trigonal Rb4BiBr3 (space group P3121, trigonal) / r2SCAN+rVV10 / net magnetic moment μ 0.00 Bohr magnetons per atom
Sc2Ti2B5C (space group P3m1) / DFT (r2SCAN) / net magnetic moment μ 0.00 Bohr magnetons per atom
hexagonal MgHf4S5 (space group P63/mmc, hexagonal) / DFT (r2SCAN) / net magnetic moment μ 0.00 Bohr magnetons per atom
tetragonal CsSrTeCl (space group P4/mmm, tetragonal) / r2SCAN+rVV10 / net magnetic moment μ 0.00 Bohr magnetons per atom
monoclinic RbUO3Cl (space group P21/m, monoclinic) / DFT (r2SCAN) / net magnetic moment μ 0.00 Bohr magnetons per atom
triclinic PdCrF6 (space group P-1, triclinic) / r2SCAN+U / net magnetic moment μ 0.00 Bohr magnetons per atom
RbNiBr3 (space group P63/mmc) / r2SCAN+U+rVV10 / net magnetic moment μ 0.00 Bohr magnetons per atom
monoclinic LiGeI3 (space group Cm, monoclinic) / r2SCAN+D4 / net magnetic moment μ 0.00 Bohr magnetons per atom
ilmenite-type LiNbO3 (space group R-3) / DFT (r2SCAN) / net magnetic moment μ 0.00 Bohr magnetons per atom
monoclinic NaCaV2Se4 (space group P2/m, monoclinic) / r2SCAN+rVV10 (remark: the magnetic order is undecided) / net magnetic moment μ 0.62 Bohr magnetons per atom
NaFeCoAs2 (space group Pmmn) / DFT (r2SCAN) / net magnetic moment μ 0.00 Bohr magnetons per atom
orthorhombic La3SbO4Cl4 (space group Pmm2, orthorhombic) / hybrid DFT (HSE06) / net magnetic moment μ 0.00 Bohr magnetons per atom
rhombohedral KLaTe2 (space group R-3m, rhombohedral) / DFT (r2SCAN) / net magnetic moment μ 0.00 Bohr magnetons per atom
rhombohedral CrVCl6 (space group R-3, rhombohedral) / DFT (PBE) / net magnetic moment μ 0.62 Bohr magnetons per atom
tetragonal NaAu2TaSe4 (space group P-42m, tetragonal) / DFT (r2SCAN) / net magnetic moment μ 0.00 Bohr magnetons per atom
tetragonal Ba2IBrF2 (space group P4/nmm, tetragonal) / DFT (r2SCAN) / net magnetic moment μ 0.00 Bohr magnetons per atom